Computed values

Q: What does ωB97M-V//ωB97X-D3(BJ) give for gaseous SnOBr2 (name: dibromooxotin)?
A: The O 2p character of the vertically ionized orbital is 90 %, the Br 4p character of the vertically ionized orbital is 6 % and the √⟨r²⟩ of the orbital emptied upon vertical ionization is 1.3 Å.

Q: What does ωB97M-V//ωB97X-D3(BJ) give for gaseous SiH3(OAc) (name: (acetato)silane)?
A: The O 2p character of the vertically ionized orbital is 86 %, the C 2p character of the vertically ionized orbital is 8 % and the √⟨r²⟩ of the orbital emptied upon vertical ionization is 1.4 Å.

Task: estimate the ωB97M-V//ωB97X-D3(BJ) result for gaseous Al(OEt)3 (name: triethoxoaluminium).
Answer: O 2p character of the vertically ionized orbital 73 %, C 2p character of the vertically ionized orbital 15 %, H 1s character of the vertically ionized orbital 9 % and √⟨r²⟩ of the orbital emptied upon vertical ionization 2.2 Å

Task: estimate the ωB97M-V//ωB97X-D3(BJ) result for gaseous B(O)Me (name: methyloxoboron).
Answer: O 2p character of the vertically ionized orbital 75 %, B 2p character of the vertically ionized orbital 15 %, H 1s character of the vertically ionized orbital 4 % and √⟨r²⟩ of the orbital emptied upon vertical ionization 1.2 Å